We ran r2SCAN+rVV10 on an inhibitor layer of bis(dimethylamino)dimethylsilane (bound by SiMe2(NMe2)2 + H* → SiC4H12N* + C2H7N) on O-covered TiN(111) (1 ML O in the sites the next N layer would occupy), 1/3 of the O carrying H (1.62 nm² supercell, coverage of 0.6 molecules/nm²) (remark: sensitive to the site; some protons have moved; this layer may not form) and found that its mean Si–O bond distance between adsorbate and surface is 1.65 Å, its mean Bader charge summed over the atoms of a molecule's largest adsorbed fragment is 1.70 e and its change in the cell's dipole moment from the uninhibited surface (positive if its positive end points outward) is 0.32 e Å.
We ran r2SCAN+rVV10 on an inhibitor layer of bis(dimethylamino)dimethylsilane (bound by SiMe2(NMe2)2 + H* → SiC4H12N* + C2H7N) on amorphous Al2O3 with 7.2 OH per nm² (1.11 nm² cell, 0.9 molecules per nm²) (remark: one patch of a glass that a learned potential made; the slab has a lower form) and found that its mean Si–O bond distance between adsorbate and surface is 1.61 Å, its mean Bader charge summed over the atoms of a molecule's largest adsorbed fragment is 0.87 e and its change in the cell's dipole moment from the uninhibited surface (positive if its positive end points outward) is 0.05 e Å.
We ran r2SCAN+rVV10 on an inhibitor layer of trimethoxy(propyl)silane (bound by Si(nPr)(OMe)3 + H* → SiC5H13O2* + CH4O) on non-crystalline HfO2 with 6.7 surface OH groups per square nanometer (1.19 nm² supercell, coverage of 0.8 molecules/nm²) (remark: one patch of a glass that a learned potential made) and found that its mean Si–O bond distance between adsorbate and surface is 1.61 Å, its mean O–Hf bond distance between adsorbate and surface is 2.38 Å, its mean Bader charge summed over the atoms of a molecule's largest adsorbed fragment is 0.85 e and its change in the cell's dipole moment from the uninhibited surface (positive if its positive end points outward) is 0.13 e Å.
When an inhibitor layer of trimethoxy(propyl)silane (bound by Si(nPr)(OMe)3 + H* → SiC5H13O2* + CH4O) on OH-terminated a-WO3 (4.1 OH/nm²) as a model for tungsten native oxide (1.46 nm² supercell, coverage of 0.7 molecules/nm²) is calculated with r2SCAN+rVV10 (remark: one patch of a glass that a learned potential made), the mean Si–O bond distance between adsorbate and surface is 1.65 Å, the mean Bader charge summed over the atoms of a molecule's largest adsorbed fragment is 0.92 e and the change in the cell's dipole moment from the uninhibited surface (positive if its positive end points outward) is 0.39 e Å.
When an inhibitor layer of (dimethylamino)trimethylsilane (bound by SiMe3(NMe2) + H* → SiC3H9* + C2H7N) on model Ru native oxide: disordered RuO2 overlayer on Ru(0001), 3.8 OH per nm² (1.57 nm² supercell, coverage of 0.6 molecules/nm²) is calculated with r2SCAN+rVV10 (remark: one patch of a glass that a learned potential made), the mean Si–O bond distance between adsorbate and surface is 1.68 Å, the mean Bader charge summed over the atoms of a molecule's largest adsorbed fragment is 0.90 e and the change in the cell's dipole moment from the uninhibited surface (positive if its positive end points outward) is 0.18 e Å.
When a full inhibitor layer of chlorotrimethylsilane (bound by SiMe3Cl + H* → SiC3H9* + HCl) on non-crystalline SiO2 with 4.1 surface OH groups per square nanometer (1.45 nm² supercell, coverage of 2.8 molecules/nm²) is calculated with r2SCAN+rVV10 (remark: one patch of a glass that a learned potential made; the slab has a lower form; this layer may not form), the mean Si–O bond distance between adsorbate and surface is 1.67 Å, the mean Bader charge summed over the atoms of a molecule's largest adsorbed fragment is 0.87 e and the change in the cell's dipole moment from the uninhibited surface (positive if its positive end points outward) is 0.54 e Å.
We ran r2SCAN+rVV10 on a full inhibitor layer of (dimethylamino)trimethylsilane (bound by SiMe3(NMe2) + H* → SiC3H9* + C2H7N) on (0001) surface of β-Si3N4 with 6.0 OH and 6.0 NH groups per square nanometre (1.50 nm² supercell, coverage of 2.0 molecules/nm²) (remark: the slab has a lower form) and found that its mean Si–O bond distance between adsorbate and surface is 1.66 Å, its mean Bader charge summed over the atoms of a molecule's largest adsorbed fragment is 0.87 e and its change in the cell's dipole moment from the uninhibited surface (positive if its positive end points outward) is 0.92 e Å.
When an inhibitor layer of bis(dimethylamino)dimethylsilane (bound by SiMe2(NMe2)2 + H* → SiC4H12N* + C2H7N) on non-crystalline TiO2 with 4.1 surface OH groups per square nanometer (1.46 nm² supercell, coverage of 0.7 molecules/nm²) is calculated with r2SCAN+rVV10 (remark: one patch of a glass that a learned potential made), the mean Si–O bond distance between adsorbate and surface is 1.66 Å, the mean Bader charge summed over the atoms of a molecule's largest adsorbed fragment is 0.96 e and the change in the cell's dipole moment from the uninhibited surface (positive if its positive end points outward) is 0.51 e Å.